Formula, Space group, Case, Theory, Remark, Result
Se2S, C2, "(010) plane strained biaxially by +1%, remaining dimensions unchanged", r2SCAN+D3(BJ), doubtful: it relaxed to a cell whose proportions differ from the given one's by over 8%; without LO-TO splitting, ω_max(Γ) 334 1/cm
Zn2SnGe2O8, C2/m, -, LMBJ, -, computed band gap Eg 4.06 eV
Sc2B2O4SeS, Cm, -, LDA, doubtful: it includes the strain energy of another functional's geometry, formation enthalpy -2.59 eV/atom
NbMoCN, P-6m2, -, PBEsol, -, formation enthalpy -0.52 eV/atom